Simulation summary

One impact of a neutral 50 eV Ar atom on Si3N4(0001) (β phase, OH coverage: 6.0 nm⁻², NH coverage: 6.0 nm⁻²) (incident along the normal, on a line that passes 1.51 Å from H 1.1 Å above the top and 0.44 Å from H 0.5 Å above the top, slab at 0 K, at the moment of the greatest force on the projectile) was studied in DFT (r2SCAN) (remark: not checked against measurements; one trajectory, not a mean), where its potential energy (relative to the slab at rest and the projectile far away) equals 15.52 eV.
Within RPBE on r2SCAN geometries, one impact of a neutral 25 eV Xe atom on fluorinated monoclinic HfO2(-111), with 18.3 F per nm² (incident along the normal, on a line that passes 1.14 Å from F 1.0 Å above the top and 1.30 Å from Hf 0.5 Å below the top, slab at 0 K, at the moment of the greatest force on the projectile) (remark: not checked against measurements; one trajectory, not a mean) is found to have a potential energy (relative to the slab at rest and the projectile far away) of 12.90 eV.
One impact of a neutral 5 eV H atom on F-terminated Si(100)-(2×1) (one F per dimer atom) (normal incidence, aim point 0.1 Å from the highest-lying Si, line–atom distances 0.59 Å (F, 1.5 Å above top) and 0.10 Å (Si, at top), 0 K slab, at the peak of the force on the projectile) was studied in DFT (r2SCAN) (remark: not checked against measurements; one trajectory, not a mean), where its potential energy (relative to the slab at rest and the projectile far away) equals 3.27 eV.
Within DFT (r2SCAN), one impact of a neutral 25 eV Ar atom on WSe2 in the monolayer limit (incident along the normal, aimed at a point 0.1 Å from the highest W atom, on a line that passes 1.84 Å from Se at the top and 1.87 Å from Se at the top, slab at 0 K, at the moment of the greatest force on the projectile) (remark: not checked against measurements; one trajectory, not a mean) is found to have a potential energy (relative to the slab at rest and the projectile far away) of 17.21 eV.
One impact of a neutral 25 eV Ar atom on bare Cu(100) (incident along the normal, on a line that passes 0.95 Å from Cu at the top and 1.75 Å from Cu at the top, slab at 0 K, at the moment of the greatest force on the projectile) was studied in PBEsol on r2SCAN geometries (remark: not checked against measurements; one trajectory, not a mean), where its potential energy (relative to the slab at rest and the projectile far away) equals 11.31 eV.
Within PBEsol on r2SCAN geometries, one impact of a neutral 15 eV Ar atom on WS2 in the monolayer limit (incident along the normal, aimed at a point 0.1 Å from the highest W atom, on a line that passes 1.77 Å from S at the top and 1.80 Å from S at the top, slab at 0 K, at the moment of the greatest force on the projectile) (remark: not checked against measurements; one trajectory, not a mean) is found to have a potential energy (relative to the slab at rest and the projectile far away) of 8.43 eV.
One impact of a neutral 15 eV Ar atom on free-standing single-layer graphene (θi = 0°, aim point 0.1 Å off the centre of the largest gap between the top atoms, impact parameters 1.32 Å and 1.36 Å to two C atoms at the top, T = 0 K, at the instant of maximum force on the projectile) was studied in PBEsol on r2SCAN geometries (remark: not checked against measurements; one trajectory, not a mean), where its potential energy (relative to the slab at rest and the projectile far away) equals 8.96 eV.
One impact of a neutral 25 eV Ar atom on bare Ru(0001) slab (0° incidence along the surface normal, b = 1.49 Å and b = 1.54 Å for two top-layer Ru atoms, Ts = 0 K, when the projectile feels the largest force) was studied in r2SCAN+rVV10 on r2SCAN geometries (remark: not checked against measurements; one trajectory, not a mean), where its potential energy (relative to the slab at rest and the projectile far away) equals 15.78 eV.
One impact of a neutral 15 eV Ar atom on W(110) with 14.2 nm⁻² of F added to the clean surface (incident along the normal, on a line that passes 1.68 Å from F 1.6 Å above the top and 1.37 Å from F 1.3 Å above the top, slab at 0 K, at the moment of the greatest force on the projectile) was studied in PBEsol on r2SCAN geometries (remark: not checked against measurements; one trajectory, not a mean), where its potential energy (relative to the slab at rest and the projectile far away) equals 8.20 eV.